First-principles data

Within OFR2, neutral Ga on the Rh site in trigonal Ir₂RhGa₆ [P3̄m1] (36-atom supercell, elemental reference states) (remark: doubtful: it includes the strain energy of another functional's geometry) is found to have a formation energy of 1.30 eV.
Neutral Zn on the Cd site in trigonal CdZn₂S₂Te [P3m1] (24-atom supercell, elemental reference states) was studied in r²SCAN+D4, where its formation energy equals -0.27 eV.
Within r2SCAN meta-GGA, a neutral Ba vacancy in monoclinic Ba₂Zr₃O₈ [C2/m] (26-atom supercell, elemental reference states) is found to have a formation energy of 10.10 eV.
A neutral As vacancy (site 1 of 2) in monoclinic Ga₆P₃As₂Sb [Cm] (36-atom supercell, elemental reference states) was studied in r²SCAN+D4 (remark: doubtful: it includes the strain energy of another functional's geometry), where its formation energy equals 3.08 eV.
A neutral Sc vacancy (15-fold site) in hexagonal Sc₅Sn₃ [P6₃/mcm] (Sn-rich limit, 32-atom supercell) was studied in r²SCAN+SOC, where its formation energy equals 1.70 eV.
A neutral Nb-on-Ga antisite in TiNbGaC [P-3m1] (32-atom cell, from the pure elements) was studied in DFT (PBEsol), where its formation energy equals 1.94 eV.
Within r²SCAN+rVV10, a neutral Te vacancy (site 2 of 8) in trigonal W₂MoVTe₈ [P3m1] (36-atom supercell, elemental reference states) is found to have a formation energy of 0.42 eV.
Within HSE06 hybrid DFT, a neutral Si vacancy in tetragonal Cu₂SiTe₄ [I4̄2m] (35-atom supercell, elemental reference states) (remark: doubtful: it includes the strain energy of another functional's geometry) is found to have a formation energy of 1.34 eV.
Neutral Ga on the Sc site in cubic Sc₆Ga₂O [Fm3̄m] (36-atom supercell, elemental reference states) was studied in r²SCAN+D3(BJ), where its formation energy equals 0.43 eV.
A neutral Sb vacancy in AuSb [Fm-3m] (32-atom cell, Sb-rich) was studied in AM05 (remark: doubtful: it includes the strain energy of another functional's geometry), where its formation energy equals 1.35 eV.
A neutral Au vacancy in tetragonal PtAuAl₄ [P4/mmm] (24-atom supercell, elemental reference states) was studied in r2SCAN meta-GGA, where its formation energy equals 3.13 eV.
Neutral Mo on the vanadium site in rhombohedral VMoF₆ [R3̄] (32-atom supercell, elemental reference states) was studied in r2SCAN meta-GGA (remark: doubtful: two programs disagree under PBEsol), where its formation energy equals 2.94 eV.
Within HSE06 hybrid DFT, neutral Eu on the Pt site in orthorhombic EuPt₂Si₂ [Fmmm] (30-atom supercell, elemental reference states) (remark: doubtful: it includes the strain energy of another functional's geometry) is found to have a formation energy of 3.72 eV.
A neutral Ca-on-Al antisite (site 2 of 4) in BaCa3Al8 [P3m1] (36-atom cell, from the pure elements) was studied in SG4 (remark: doubtful: it includes the strain energy of another functional's geometry), where its formation energy equals 0.75 eV.
Within MACE-MPA-0 (machine-learned potential), neutral interstitial N in trigonal HgSb₂ [P3̄m1] (Sb-rich limit, 27-atom supercell) is found to have a formation energy of 1.66 eV.
Within DFT (PBEsol), neutral interstitial C in cubic Yb₄Bi₃ [I4̄3d] (Yb-rich limit, 28-atom supercell) is found to have a formation energy of 2.86 eV.
Within r²SCAN+rVV10, a neutral F self-interstitial in cubic Hg₃S₂F₂ [I2₁3] (28-atom supercell, elemental reference states) (remark: doubtful) is found to have a formation energy of -0.23 eV.
Within MS0, a neutral Si vacancy in CaAl2Si2 [P63/mmc] (30-atom cell, from the pure elements) (remark: doubtful: it includes the strain energy of another functional's geometry) is found to have a formation energy of 1.88 eV.
A neutral K vacancy (site 2 of 2) in rhombohedral K₂TlSbCl₆ [R3] (30-atom supercell, elemental reference states) was studied in mBEEF (remark: doubtful: it includes the strain energy of another functional's geometry), where its formation energy equals 4.47 eV.
Neutral Pd on the Ga site (4-fold site) in tetragonal Y₂Pd₄Ga₃Ge [P4̄m2] (30-atom supercell, elemental reference states) was studied in DFT (PBEsol), where its formation energy equals 0.52 eV.
Within DFT-LDA, neutral La on the Hg site in cubic LaHg₂Tl [Fm3̄m] (32-atom supercell, elemental reference states) (remark: doubtful: it includes the strain energy of another functional's geometry) is found to have a formation energy of 0.62 eV.
Within DFT (PBEsol), a neutral Ag self-interstitial in orthorhombic Ag₁₁CuSn₃Sb [Pmm2] (32-atom supercell, elemental reference states) is found to have a formation energy of 1.63 eV.
Within r2SCAN meta-GGA, a neutral Sc vacancy (next to 2 C and 4 N) in Sc5CN4 [I4/m] (30-atom cell, from the pure elements) is found to have a formation energy of 9.25 eV.
Neutral interstitial Li in trigonal ordered In₀.₃₇₅Ga₀.₁₂₅Al₀.₅N [P3m1] (48-atom supercell, elemental reference states) was studied in r2SCAN meta-GGA, where its formation energy equals 1.78 eV.